DFT results

Q: What does BSE on r2SCAN give for (H₃O)NO₃ [R3, #146]?
A: The linear dichroism of the N K edge is 21.891 Mb and the depth of the N K edge's first peak under the conduction band by the Bethe-Salpeter equation is 7.1 eV.

Q: What does BSE on r2SCAN give for (HF)₃(NF₃) [P2₁, #4]?
A: The linear dichroism of the N K edge is 10.437 Mb and the depth of the N K edge's first peak under the conduction band by the Bethe-Salpeter equation is 9.4 eV.

Q: What does BSE on r2SCAN give for HCN [Imm2, #44]?
A: The linear dichroism of the N K edge is 15.867 Mb and the depth of the N K edge's first peak under the conduction band by the Bethe-Salpeter equation is 6.3 eV.

Q: What does BSE on r2SCAN give for (NO2)H2F2(HF2) [C2/m]?
A: The linear dichroism of the N K edge is 23.346 Mb and the depth of the N K edge's first peak under the conduction band by the Bethe-Salpeter equation is 9.5 eV.

Task: estimate the BSE on r2SCAN result for (HF)(NF₃) [Cmc2₁, #36].
Answer: linear dichroism of the N K edge 15.919 Mb and depth of the N K edge's first peak under the conduction band by the Bethe-Salpeter equation 9.2 eV

Task: estimate the BSE on r2SCAN result for (HF)₂(NF₃) [Cm, #8].
Answer: linear dichroism of the N K edge 17.268 Mb and depth of the N K edge's first peak under the conduction band by the Bethe-Salpeter equation 9.7 eV

Q: What does BSE on r2SCAN give for (NO₂)PF₆ [Cmmm, #65]?
A: The linear dichroism of the N K edge is 23.033 Mb and the depth of the N K edge's first peak under the conduction band by the Bethe-Salpeter equation is 9.5 eV.